crystal, symmetry, case, functional, result
(C2H10N2)(C4H2O4), P-1, -, r²SCAN+rVV10, stiffness matrix element C45 0.3 GPa; stiffness matrix element C46 7.6 GPa; stiffness matrix element C56 -4.1 GPa
MgNiIrSn, I-4m2, 193Ir Mössbauer spectrum, r2SCAN, δ(Ir) relative to metallic Ir -0.36 mm/s
YFe11Si, C2/m, -, r2SCAN, enthalpy of formation -0.07 eV atom⁻¹
Rb3CeY2S6, C2/m, -, r²SCAN+rVV10, mean Bader basin volume V_Bader of Rb 27.5 Å³; mean Bader basin volume V_Bader of Ce 20.4 Å³; mean Bader basin volume V_Bader of Y 14.8 Å³; mean Bader basin volume V_Bader of S 33.6 Å³
Cu3SnSeS3, Cm, -, r2SCAN, L* (CIELAB colour) 54; a* 2; colour coordinate b* 1; chroma C* 2
Y4AuSe2S, P2/m, -, r2SCAN, shear modulus 38.4 GPa; Young's modulus 98.7 GPa; Poisson's ratio ν 0.28; crystal density 6.42 g/cm^3; bulk modulus 76.1 GPa; universal elastic anisotropy index 1.2
InGa2Sn2, P4/mbm, -, r2SCAN, R(450 nm) 87 %; R(550 nm) 86 %; R(633 nm) 86 %; R(650 nm) 86 %
Ag2 Mg1 Y8, C2/m, -, r2SCAN, Drude plasma frequency 1.54 eV; rms electron group velocity at E_F 1.93 ×10⁵ m/s; interconnect figure of merit ρλ 43.3 ×10⁻¹⁶ Ω m²; min. plasma freq. 1.44 eV; ħω_p (max) 1.60 eV; resistivity scaling figure of merit ρλ for the best axis 39.3 ×10⁻¹⁶ Ω m²
Ce1 Cl6 K2 Rb1, P2_1/c, -, r²SCAN+U, local magnetic moment on Ce 0.99 μ_B
Cs3In2F9, P-3m1, -, r2SCAN, DOS effective mass m_d* of the conduction band 0.65 m_e; conduction band effective density of states N_c at 300 K 1.3e+19 cm^-3; energy distance from the lowest conduction band to the next 3.03 eV; m_h* 11 m_e; valence-band density-of-states effective mass 15 m_e; N_v at 300 K 1.5e+21 cm^-3
C9H18N2O2, P-1, -, r²SCAN+rVV10, electron effective mass m_e* at 17° to [110] 1.4 m_e; electron effective mass m_e* at 14° to [1−10] 3.1 m_e
C21H14F2OS, P21, -, r²SCAN+SOC, spin splitting of the valence band 1 meV; spin-orbit-induced spin splitting in the conduction band 0.00 meV
double perovskite Ba2CoMoO6, -, -, r²SCAN+U, m_e* 3.10 m_e
Ca2 Ga2 Rh5 Sb1, P4/mbm, -, r2SCAN, bandwidth of hyperbolic dispersion 0.00 eV; mean imaginary dielectric constant ε₂ due to interband transitions at wavelengths of 800 to 2500 nm 26
Cs1 Li1 Pb1 S2, C2/m, -, r²SCAN+rVV10, energy above the hull (EAH) 9 meV per atom; cohesion energy 3.45 eV atom⁻¹; crystal density 4.50 g/cm^3; energy of formation including the spin-orbit interaction -1.091 eV atom⁻¹
Ba6 Ir1 Sr1, C2/c, -, r2SCAN, stiffness matrix element C11 21.4 GPa; stiffness matrix element C12 3.7 GPa; stiffness matrix element C13 3.7 GPa; stiffness matrix element C22 17.3 GPa; stiffness matrix element C23 6.2 GPa; stiffness matrix element C33 18.0 GPa